Simulation summary

Formula	Space group	Method	Volume [Å³ per atom]
ordered In₀.₅Al₀.₅P₀.₅Sb₀.₅	P222₁, No. 17	mBEEF	27